Calculated properties

crystal	space group	method	a-axis lattice constant [angstrom]	cell length c [angstrom]	density [g/cm³]	average nearest-neighbor distance ⟨d_NN⟩ [angstrom]
TaRhCo2	No. 123	GGA-PBEsol	3.705	3.645	13.33	2.599